wurtzite gallium(III) nitride (space group P6$_3$mc, No. 186), (O$_{N}$ + Li$_{Ga}$) complex, charge 0, spin 1/2, about Cs symmetry, nucleus: Li with 2 N at 1.94 Å and 1 O at 2.01 Å, part of the defect, 2.43 Å from the atom with the most spin
functional: r2SCAN on HSE06 geometries
a$_{iso}$(⁷Li): -7.48 MHz
⁷Li dipolar hyperfine coupling T (A∥ = a$_{iso}$ + 2T): 2.16 MHz
nuclear quadrupole coupling constant of lithium-7: -0.34 MHz
Voronoi atomic spin population ρ: 0.018 electrons

periclase (magnesia), (N$_{O}$ + Li$_{Mg}$) complex, charge +3, spin 1/2, about Cs symmetry, nucleus: Li with 3 O at 1.84 to 1.85 Å, 1 N at 1.86 Å and 3 Mg at 2.45 Å, part of the defect, 1.86 Å from the atom with the most spin
functional: HSE06
a$_{iso}$(⁷Li): 27.0 MHz
⁷Li dipolar hyperfine coupling T (A∥ = a$_{iso}$ + 2T): 5.08 MHz
nuclear quadrupole coupling constant of lithium-7: -0.36 MHz
asymmetry parameter η: 0.03
Voronoi atomic spin population ρ: 0.032 electrons
atomic s spin population ρ$_s$ (PAW sphere): 0.003 electrons